Computed values

At the rVV10 level, BeInAlTe2Se2 (space group C2) (remark: doubtful: it includes the strain energy of another functional's geometry) shows an enthalpy of mixing ΔH_mix from the I-4 end members BeInAlSe4 and BeInAlTe4 of 12.96 meV atom⁻¹.